Simulation summary

KFe5O8 (space group P4332) was studied in r²SCAN+U, where its incompressibility equals 176 GPa.